First-principles data

When amorphous SiPAlOx (Si:P:Al = 61:25:14) is calculated with r2SCAN+rVV10 (remark: a learned potential made the glass; the cells have voids), the high-frequency relative permittivity (ε_∞) is 2.18 and the static dielectric constant ε_0 is 4.04.